According to PBEsol, LuF3 [P63/mmc] has a formation energy from the elements of -3.95 eV per atom. In the lab, LuF3 (orthorhombic, Pnma) shows a formation enthalpy of -1680 kJ/mol (298 K).

At the HSE06 level, monoclinic NiIrPtSi3 [Pm] shows a near-Fermi-level density of states (DOS, window half-width ≈ 0.4 eV) of 0.141 states/eV per atom.

According to HSE06, tetragonal AgEuTeF [P4/nmm] (uniaxial [110] strain of -3%) has a magnetic moment per atom of 1.75 μB per atom.

According to evGW0@r2SCAN, monoclinic HfSn2F8 [C2/m] (-0.75% (001) biaxial strain) has a calculated minimum direct energy gap of 6.808 eV.

At the HISS level, Bi4As2S3 [P-3m1] shows a calculated VBM–CBM gap of 1.06 eV.

At the PET-OMat-S (machine-learned potential) level, orthorhombic Sn4ReNb3W4 [Amm2] (remark: without LO-TO splitting) shows a highest-frequency Γ mode without LO–TO splitting of 220 cm^-1.

According to HSE06, monoclinic HgCd2Mg3Te6 [Cm] (uniaxial [100] strain of -3%) has a cell volume per atom of 34.2 Å^3/atom.

At the PBEsol level, CdGePAs [Pc] shows a formation energy from the elements of -0.07 eV per atom.

At the r2SCAN+D3(BJ) level, monoclinic C8H7SbTe2 [P2_1] shows a cell volume per atom of 14.0 Å^3/atom.

At the r2SCAN level, KBi2NbO6 [C2/m] (remark: doubtful) shows a conduction-band effective mass of 1.56 m_e.

According to PET-OMat-S (machine-learned potential), Y4Co2InGa3 [Cm] (+1.5% uniaxial strain along [010]) has a cell volume per atom of 21.3 Å^3/atom.

At the r2SCAN+SOC level, trigonal Al4Ga2N3P3 [P3m1] shows a calculated VBM–CBM gap of 0.00 eV.

At the HSE06 level, BaIn4As2 [C2/m] shows a near-Fermi-level density of states (DOS, window half-width ≈ 0.2 eV) of 0.340 states/eV per atom.

At the SevenNet-l3i5 (machine-learned potential) level, tetragonal Co8W3Nb [P-4m2] shows a formation energy from the elements of -0.15 eV per atom.

At the r2SCAN level, tetragonal CoRu3NbTi3 [P4mm] shows a compression modulus of 217 GPa.

According to MACE-MPA-0 (machine-learned potential), rhombohedral Sn2MoS3Se3 [R3] (remark: doubtful: it includes the strain energy of another functional's geometry) has a formation energy from the elements of -0.39 eV per atom.

According to r2SCAN+D3(BJ), C14H10Br2 [P21/c] (at 1.5 GPa) has a conduction-band effective mass of 2.50 m_e.

According to r2SCAN, Ba2Si3O8 [P21] (+1.5% biaxial strain in the (001) plane, other dimensions held) has a calculated minimum direct energy gap of 5.096 eV.

At the r2SCAN level, rhombohedral Al2In3As2Sb3 [R3m] (-3% (0001) biaxial strain) shows a cell volume per atom of 28.8 Å^3/atom.

According to PET-OMat-S (machine-learned potential), tetragonal ZnPt3Sc4 [P4/mmm] (+1.6% (001) biaxial strain, out-of-plane dimension fixed) has an energy relative to the unstrained structure of 7.509 meV/atom and an average of the two in-plane principal stresses (tension taken as positive) of 4.008 GPa.

According to rev-vdW-DF2, trigonal Zr5SSe8Te [P3m1] has a cell volume per atom of 25.3 Å^3/atom.

At the DD-PBE0 level, KTaO3 [Pm-3m] (+1% biaxial strain in the (110) plane) shows a calculated VBM–CBM gap of 3.56 eV. Measurements on unstrained KTaO3 (Pm-3m) find a band gap of 3.42 eV.

At the HSE06 level, tetragonal Ni6SiGe [P4/mmm] shows a calculated VBM–CBM gap of 0.00 eV.

At the rev-vdW-DF2 level, gamma-indium(II) selenide (uniaxial [1-100] strain of -2%) shows a calculated VBM–CBM gap of 0.27 eV. When unstrained InSe (γ, R3m) is measured, the band gap is 1.25 eV (single crystal, 298 K, PL peak energy, exfoliated multilayer flake about 20 nm thick, photoluminescence).